Q: What does r2SCAN+rVV10 give for C20H30Cl2O2P2Pt in P-1?
A: The V_zz(P) is 9.35 ×10²¹ V/m², the electric field gradient asymmetry η at the phosphorus nucleus is 0.76, the V_zz(O) is 12.2 ×10²¹ V/m², the electric field gradient asymmetry η at the oxygen nucleus is 0.94, the magnitude of C_Q(O) is 7.55 MHz and the maximum oxygen nuclear quadrupole resonance (NQR) frequency is 2.02 MHz.

Task: estimate the r2SCAN meta-GGA result for Na4Pa3NbN8 in R-3m.
Answer: average Na Bader charge 0.84 e, average Pa Bader charge 2.50 e, average Nb Bader charge 2.39 e and average N Bader charge -1.66 e

Task: estimate the r2SCAN meta-GGA result for CsPbPO4 in Pnma.
Answer: energy offset between the first and second valence bands 0.00 eV

Q: What does r2SCAN+rVV10 give for Sc5Te4 in I4/m (remark: elastically unstable)?
A: The crystallographic density D_x is 5.08 g/cm³.

Task: estimate the r2SCAN+rVV10 result for CsLiGd2S4 in Cmcm.
Answer: magnitude of C_Q(Li) 0.080 MHz, maximum lithium nuclear quadrupole resonance (NQR) frequency 0.041 MHz, V_zz(Gd) 3.99 ×10²¹ V/m², electric field gradient asymmetry η at the gadolinium nucleus 0.64, magnitude of C_Q(Gd) 122 MHz and maximum gadolinium nuclear quadrupole resonance (NQR) frequency 65.2 MHz

Q: What does r2SCAN+rVV10 shifted to the HSE06 gap give for Bi2OSF2 in Pmc21?
A: The refractive index along the a axis at 589 nm is 2.66, the RI at 589 nm (along b) is 2.48 and the refractive index n in the crystallographic c direction at λ = 589 nm is 2.59.

Q: What does r2SCAN meta-GGA give for NbCoIrGa in I-4m2?
A: The average Nb Bader charge is 1.35 e, the average Co Bader charge is -0.23 e, the average Ir Bader charge is -1.39 e and the average Ga Bader charge is 0.27 e.

Q: What does HSE06 hybrid DFT give for Nb4MoSe10 in R3m?
A: The computed energy band gap is 0.0 eV.

Q: What does r2SCAN+rVV10 give for BaPt2Se3 in P41212?
A: The energy above the convex hull is 38 meV atom⁻¹, the cohesion energy is 4.78 eV/atom, the crystallographic density D_x is 7.91 g/cm³ and the E_form (SOC) is -0.991 eV/atom.

Task: estimate the r2SCAN meta-GGA result for Y4Ni2C5 in Pmm2.
Answer: ⟨V_Bader⟩(Y) 14.1 Å³, ⟨V_Bader⟩(Ni) 14.8 Å³ and ⟨V_Bader⟩(C) 14.0 Å³

Q: What does HSE06 hybrid DFT give for LaCuTa2O7Br in P4/mmm?
A: The maximum absolute local magnetic moment on Cu (atomic-sphere integration) is 0.70 Bohr magnetons.

Task: estimate the r2SCAN with spin–orbit coupling result for NaTlTiO3 in C2/c.
Answer: valence-band spin-splitting energy 0.00 meV, valence-band spin-splitting strength α_v 0.00 eV Å, spin-splitting energy ΔE (CB) 0.00 meV and conduction band spin splitting parameter α_c 0.00 eV Å

Task: estimate the r2SCAN meta-GGA result for SrNiIrCu in R3m.
Answer: V_zz(Sr) -9.33 ×10²¹ V/m², electric field gradient asymmetry η at the strontium nucleus 0.00, magnitude of C_Q(Sr) 68.8 MHz, maximum strontium nuclear quadrupole resonance (NQR) frequency 11.5 MHz, V_zz(Ni) -8.34 ×10²¹ V/m² and electric field gradient asymmetry η at the nickel nucleus 0.00

Task: estimate the r2SCAN meta-GGA result for CuTi4Se8 in F-43m.
Answer: E_form -1.2 eV/atom

Task: estimate the r2SCAN meta-GGA result for Zr4SiSb7 in Pm.
Answer: V_zz(Si) -6.48 ×10²¹ V/m² and electric field gradient asymmetry η at the silicon nucleus 0.03

Q: What does r2SCAN meta-GGA give for Mg4Ni5Bi4 in R3m?
A: The mean imaginary part of the interband dielectric function from 800 to 2500 nm is 23.